First-principles data

When ordered ZnS0.25Se0.75 (space group P3m1, #156) is calculated with PBEsol (remark: without LO-TO splitting), the top optical phonon is 314 cm⁻¹. When P3 S1 Sc4 (space group Cmmm, #65) is calculated with HSE06 (remark: without LO-TO splitting), the top optical phonon is 355 cm⁻¹. When Ni1 Pt1 Si1 (space group F-43m, #216) is calculated with PBEsol (remark: without LO-TO splitting), the top optical phonon is 374 cm⁻¹. We ran PET-MAD-S 1.6 (machine-learned potential) on Bi1 In4 N1 P2 (space group P3m1, #156) (remark: without LO-TO splitting) and found that its top optical phonon is 520 cm⁻¹. We ran PET-OMat-S (machine-learned potential) on Mg4 P2 Rb1 Sb1 (space group P4/mmm, #123) (remark: without LO-TO splitting) and found that its top optical phonon is 319 cm⁻¹. We ran PBEsol on Ni1 Rh1 W2 (space group Pmm2, #25) (remark: without LO-TO splitting) and found that its top optical phonon is 242 cm⁻¹. When C1 Cr1 (space group Fm-3m, #225) ((110) biaxial strain, ε = +0.8%) is calculated with PBEsol (remark: without LO-TO splitting), the top optical phonon is 492 cm⁻¹. When Zr3Pt2RuZn3 (space group P-62m) is calculated with PBEsol (remark: without LO-TO splitting), the top optical phonon is 221 cm⁻¹. We ran PBEsol on Ag1 Bi3 Se6 (space group P-1, #2) (remark: without LO-TO splitting) and found that its top optical phonon is 235 cm⁻¹. When Cl1 H1 Li2 O1 (space group P4mm, #99) is calculated with rVV10 (remark: without LO-TO splitting), the top optical phonon is 3644 cm⁻¹. When La1 Pd1 Te1 (space group P-6m2, #187) is calculated with r²SCAN (remark: without LO-TO splitting), the top optical phonon is 182 cm⁻¹. When C4 Ca3 Ir1 (space group C2/m, #12) is calculated with PBEsol (remark: without LO-TO splitting), the top optical phonon is 1669 cm⁻¹. When AuCuInGaTe4 (space group I-4) is calculated with PET-OMAD-S (machine-learned potential) (remark: without LO-TO splitting), the top optical phonon is 195 cm⁻¹. When Al1 As2 In2 Sb1 (space group P3m1, #156) (keeping the In2AlP2Sb lattice) is calculated with HSE06 (remark: without LO-TO splitting), the top optical phonon is 347 cm⁻¹. When Ca1 H1 Mg1 P1 (space group P4/nmm, #129) is calculated with PBEsol (remark: without LO-TO splitting), the top optical phonon is 915 cm⁻¹. We ran MACE-MPA-0 (machine-learned potential) on Al1 Cu1 Sn1 Te4 (space group I-4, #82) (remark: without LO-TO splitting) and found that its top optical phonon is 277 cm⁻¹.